Simulation summary

PBEsol+D3(BJ) gives orthorhombic Ba<sub>8</sub>Pb<sub>2</sub>AsP (space group Amm2, #38) (remark: doubtful: it includes the strain energy of another functional's geometry) an energy of formation of -0.60 eV per atom.
MACE-MPA-0+D3(BJ) (machine-learned potential) predicts that orthorhombic Ga<sub>2</sub>AlNAs<sub>2</sub> (space group Imm2, #44) (remark: doubtful: it relaxed to a cell whose proportions differ from the given one's by over 8%) has an energy of formation of -0.36 eV per atom.
DFT-PBEsol predicts that AuCu3-type ScPd<sub>3</sub> has an energy of formation of -0.88 eV per atom.
DFT-PBEsol gives Pd2CrNiO4 (space group P2/m) an energy of formation of -1.07 eV per atom.
DFT-PBE predicts that trigonal Au-Ag compound Au<sub>3</sub>Ag<sub>2</sub> (space group P-3m1, #164) (remark: doubtful: it includes the strain energy of another functional's geometry) has an energy of formation of 0.12 eV per atom.
Measurements on LiHS (phase not stated) find a formation enthalpy of -60.1 kcal/mol (298 K). DFT-PBE gives orthorhombic lithium hydrosulfide (space group Pmc2<sub>1</sub>, #26) an energy of formation of -0.78 eV per atom.
rev-vdW-DF2 gives InBNP (space group P-6m2) an energy of formation of 1.87 eV per atom.
AM05 gives Ti2Nb3N5 (space group R-3m) (remark: doubtful: it includes the strain energy of another functional's geometry) an energy of formation of -1.60 eV per atom.
DFT (LDA) predicts that monoclinic lutetium gallium oxide (LuGaO<sub>3</sub>) (space group C2/m, #12) (remark: doubtful: it includes the strain energy of another functional's geometry) has an energy of formation of -2.88 eV per atom.
WC gives TaNbN2 (space group Imm2) (remark: doubtful: it includes the strain energy of another functional's geometry) an energy of formation of -1.58 eV per atom.
rev-vdW-DF2 predicts that hexagonal PbZnSSe (space group P-6m2, #187) has an energy of formation of -0.46 eV per atom.
DFT-PBEsol predicts that monoclinic tantalum niobium oxide (TaNbO<sub>5</sub>) (space group P2<sub>1</sub>/m, #11) has an energy of formation of -2.80 eV per atom.
SCAN gives cubic yttrium osmium phosphide (YOs<sub>4</sub>P<sub>12</sub>) (space group Im-3, #204) (remark: doubtful: it includes the strain energy of another functional's geometry) an energy of formation of -0.66 eV per atom.
DFT-PBEsol gives tetragonal Mn-Fe-Pd compound MnFePd<sub>6</sub> (space group P4/mmm, #123) (remark: doubtful: it includes the strain energy of another functional's geometry) an energy of formation of -0.14 eV per atom.
DFT (r2SCAN) gives monoclinic ruthenium nickel silicide (RuNi<sub>3</sub>Si<sub>4</sub>) (space group Pm, #6) (remark: doubtful: it includes the strain energy of another functional's geometry) an energy of formation of -0.52 eV per atom.
DFT-PBEsol predicts that Ga3GdO6 (space group Cm) has an energy of formation of -2.28 eV per atom.
DFT (r2SCAN) gives trigonal Mo<sub>2</sub>S<sub>2</sub>SeTe (space group P3m1, #156) (remark: doubtful: it includes the strain energy of another functional's geometry) an energy of formation of -0.68 eV per atom.
Experimentally, AgCl (Fm-3m) has a formation enthalpy of -127 kJ/mol (cubic, 298 K). DFT (r2SCAN) predicts that B1 silver chloride has an energy of formation of -0.62 eV per atom.
DFT-PBEsol predicts that tetragonal Cd<sub>6</sub>S<sub>3</sub>Se<sub>2</sub>Te (space group P4/mmm, #123) (remark: doubtful: it includes the strain energy of another functional's geometry) has an energy of formation of -0.46 eV per atom.
MACE-MPA-0 (machine-learned potential) gives monoclinic scandium indium oxide (ScInO<sub>3</sub>) (space group Cm, #8) an energy of formation of -2.64 eV per atom.
MACE-MPA-0 (machine-learned potential) predicts that Co3NiSi4 (space group R3) has an energy of formation of -0.58 eV per atom.
MACE-MPA-0 (machine-learned potential) predicts that hexagonal La<sub>2</sub>Si<sub>3</sub>O<sub>9</sub> (space group P6<sub>3</sub>/m, #176) has an energy of formation of -3.28 eV per atom.
DFT-PBEsol gives Au2PdIn (space group P3m1) an energy of formation of -0.10 eV per atom.
optB88-vdW gives tetragonal lead tin hafnium oxide (Pb<sub>2</sub>SnHfO<sub>6</sub>) (space group P4/mmm, #123) (remark: doubtful: it includes the strain energy of another functional's geometry) an energy of formation of -2.27 eV per atom.
revTPSS predicts that rhombohedral Pd-Cu-Sn compound Pd<sub>3</sub>Cu<sub>3</sub>Sn<sub>2</sub> (space group R-3m, #166) (remark: doubtful: it includes the strain energy of another functional's geometry) has an energy of formation of -0.27 eV per atom.
DFT-PBE gives Pt5Ni3 (space group Cmm2) an energy of formation of -0.05 eV per atom.
vdW-DF-C09 gives hexagonal Rh-Ag-Ni compound Rh<sub>6</sub>AgNi (space group P-6m2, #187) (remark: doubtful: it includes the strain energy of another functional's geometry) an energy of formation of 0.22 eV per atom.
DFT-PBE gives cubic Ru-Fe-Bi compound Ru<sub>2</sub>FeBi (space group Fm-3m, #225) (remark: doubtful) an energy of formation of 0.40 eV per atom.
DFT (r2SCAN) gives Pt3ZnO4 (space group Pm-3n) an energy of formation of -0.56 eV per atom.
In experiments on HgTe (F-43m), the formation enthalpy is -7.6 kcal/mol, or -0.165 eV/atom (298 K). r2SCAN+rVV10 predicts that rock-salt HgTe (space group Fm-3m) has an energy of formation of -0.06 eV per atom.
DFT-PBEsol gives monoclinic calcium copper zirconium sulfide (CaCu<sub>2</sub>ZrS<sub>4</sub>) (space group Pc, #7) an energy of formation of -1.20 eV per atom.
AM05 predicts that rhombohedral Ga<sub>2</sub>Al<sub>3</sub>As<sub>4</sub>Sb (space group R3m, #160) (remark: doubtful: it includes the strain energy of another functional's geometry) has an energy of formation of -0.31 eV per atom.